Computed values

bare Cu(111), HfCl4 adsorbed on a full inhibitor layer of 1-hexyne (bound by BuCCH → C6H9* + ½ H2; 6.1 per nm²), less one molecule per cell,, 1.48 nm² cell by rev-vdW-DF2//r²SCAN+rVV10 (remark: not checked against measurements; the adsorbed precursor has a lower state, perhaps behind a barrier) => adsorption energy for molecular (undissociated) adsorption, negative if favourable -0.47 eV
bare TiN(100), hexanethiol adsorbed, 1.16 nm² cell by optB88-vdW//r²SCAN+rVV10 (remark: not checked against measurements; crowded by its periodic images) => adsorption energy for molecular (undissociated) adsorption, negative if favourable -1.32 eV
clean Ru(0001), (2,4-dimethylpentadienyl)(ethylcyclopentadienyl)ruthenium adsorbed on a full inhibitor layer of butylphosphonic acid (bound by BuPO3H2 → PC4H10O3* + ½ H2; 5.7 per nm²), less one molecule per cell,, 1.57 nm² supercell by optB88-vdW//r²SCAN+rVV10 (remark: not checked against measurements; the reference layer relaxed to a lower form) => adsorption energy for molecular (undissociated) adsorption, negative if favourable -0.76 eV
bare Mo(110), bis(ethylbenzene)molybdenum adsorbed on a full inhibitor layer of bis(dimethylamino)dimethylsilane (bound by SiMe2(NMe2)2 → SiC6H17N2* + ½ H2; 2.0 per nm²), less one molecule per cell,, 1.54 nm² cell by r²SCAN+rVV10 (remark: not checked against measurements; a structure isn't fully relaxed) => adsorption energy for molecular (undissociated) adsorption, negative if favourable -1.88 eV
amorphous SiO2 with 4.1 OH/nm², tetrakis(tert-butoxo)hafnium adsorbed on a full inhibitor layer of trimethoxy(propyl)silane (bound by Si(nPr)(OMe)3 + H* → SiC5H13O2* + CH4O; 2.8 per nm²), less one molecule per cell,, 1.45 nm² supercell by r²SCAN+rVV10 (remark: not checked against measurements; crowded by its periodic images; one patch of a glass that a learned potential made; the slab has a lower form) => adsorption energy for molecular (undissociated) adsorption, negative if favourable -1.01 eV
Cu2O(100) with 5.6 bridging OH per nm² (a model of copper's native oxide), tricarbonyl(trimethylenemethane)ruthenium adsorbed on a full inhibitor layer of (dimethylamino)trimethylsilane (bound by SiMe3(NMe2) + H* → SiC3H9* + C2H7N; 2.8 per nm²), less one molecule per cell,, 1.43 nm² cell by r²SCAN+rVV10 (remark: not checked against measurements) => adsorption energy for molecular (undissociated) adsorption, negative if favourable -0.77 eV
amorphous WO3 with 4.1 OH per nm² (a model of tungsten's native oxide), bis(ethylcyclopentadienyl)ruthenium adsorbed on a full inhibitor layer of (dimethylamino)trimethylsilane (bound by SiMe3(NMe2) + H* → SiC3H9* + C2H7N; 2.7 per nm²), less one molecule per cell,, 1.46 nm² cell by rev-vdW-DF2//r²SCAN+rVV10 (remark: not checked against measurements; one patch of a glass that a learned potential made) => adsorption energy for molecular (undissociated) adsorption, negative if favourable -0.80 eV
bare C54-TiSi2(001), tricarbonyl(trimethylenemethane)ruthenium adsorbed on a full inhibitor layer of pyridine (bound by pyridine → C5H4N* + H*; 3.8 per nm²), less one molecule per cell,, 1.57 nm² cell by r²SCAN+rVV10 (remark: not checked against measurements; the slab has a lower form) => adsorption energy for molecular (undissociated) adsorption, negative if favourable -0.66 eV
amorphous Ta2O5 with 4.7 OH per nm², carrying the product of O-H* + Ru(EtCp)2 → O-Ru(EtCp)* + EtCpH, H2 adsorbed, 1.27 nm² cell by optB88-vdW//r²SCAN+rVV10 (remark: not checked against measurements; one patch of a glass that a learned potential made; the adsorbed molecule has a nearly broken bond; the slab has a lower form) => adsorption energy for molecular (undissociated) adsorption, negative if favourable -0.39 eV
clean W(110), bis(ethylcyclopentadienyl)ruthenium adsorbed on a full inhibitor layer of butanal (bound by butanal → C4H7O* + ½ H2; 4.0 per nm²), 1.48 nm² supercell by r²SCAN+rVV10 (remark: not checked against measurements) => adsorption energy for molecular (undissociated) adsorption, negative if favourable -0.68 eV
amorphous Al2O3 with 7.2 OH/nm², N,N-dimethylaniline adsorbed, 1.11 nm² supercell by r²SCAN+rVV10 (remark: not checked against measurements; one patch of a glass that a learned potential made; the slab has a lower form) => adsorption energy for molecular (undissociated) adsorption, negative if favourable -1.40 eV
a-Si3N4 with 4.3 NH2/nm² and 4.3 NH/nm², HfCl4 adsorbed on a full inhibitor layer of butyltrihydroxysilane (bound by Si(nBu)(OH)3 + NH2* → SiC4H11O3* + NH3; 3.4 per nm²), 1.16 nm² supercell by optB88-vdW//r²SCAN+rVV10 (remark: not checked against measurements; includes a rearrangement of the surface; it binds more strongly between the inhibitors; one patch of a glass that a learned potential made; the slab has a lower form) => adsorption energy for molecular (undissociated) adsorption, negative if favourable -1.03 eV
hydroxylated m-ZrO2(-111) slab carrying 4.5 bridging OH per nm², tricarbonyl(trimethylenemethane)ruthenium adsorbed on a full inhibitor layer of butanethiol (bound by BuSH + OH* → C4H9S* + H2O; 3.0 per nm²), 1.33 nm² supercell by r²SCAN+rVV10 (remark: not checked against measurements; includes a rearrangement of the surface) => adsorption energy for molecular (undissociated) adsorption, negative if favourable -0.83 eV
amorphous TiO2 with 4.1 OH per nm², MoO2Cl2 adsorbed on a full inhibitor layer of (dimethylamino)trimethylsilane (bound by SiMe3(NMe2) + H* → SiC3H9* + C2H7N; 3.4 per nm²), less one molecule per cell,, 1.46 nm² cell by ωB97M-V//r²SCAN+rVV10 (remark: not checked against measurements; one patch of a glass that a learned potential made) => adsorption energy for molecular (undissociated) adsorption, negative if favourable -0.91 eV
clean Pt(111), MoO2Cl2 adsorbed on a full inhibitor layer of acetylacetone (enol) (bound by Hacac → C5H7O2* + ½ H2; 2.4 per nm²), less one molecule per cell,, 1.67 nm² supercell by r²SCAN+rVV10 (remark: not checked against measurements) => adsorption energy for molecular (undissociated) adsorption, negative if favourable -1.93 eV
amorphous HfO2 with 6.7 OH/nm², tetrakis(ethylmethylamido)hafnium adsorbed on a full inhibitor layer of (dimethylamino)trimethylsilane (bound by SiMe3(NMe2) + H* → SiC3H9* + C2H7N; 2.5 per nm²), less one molecule per cell,, 1.19 nm² supercell by rev-vdW-DF2//r²SCAN+rVV10 (remark: not checked against measurements; crowded by its periodic images; one patch of a glass that a learned potential made) => adsorption energy for molecular (undissociated) adsorption, negative if favourable -1.02 eV
bare Pnma-NiSi(010) (b < a, c), (dimethylamino)trimethylsilane adsorbed, 1.13 nm² supercell by RPBE//r²SCAN+rVV10 (remark: not checked against measurements; the slab has a lower form) => adsorption energy for molecular (undissociated) adsorption, negative if favourable 0.30 eV
Si(100)-(2×1) with H-Si-Si-H surface dimers (one H per dimer atom), Si2H6 adsorbed, 1.18 nm² supercell by ωB97M-V//r²SCAN+rVV10 (remark: not checked against measurements) => adsorption energy for molecular (undissociated) adsorption, negative if favourable -0.50 eV
adsorbate-free Si0.5Ge0.5(100) with p(2×2) dimer buckling, PCl3 adsorbed, 1.22 nm² supercell by rev-vdW-DF2//r²SCAN+rVV10 (remark: not checked against measurements; one random arrangement of the alloy) => adsorption energy for molecular (undissociated) adsorption, negative if favourable -0.87 eV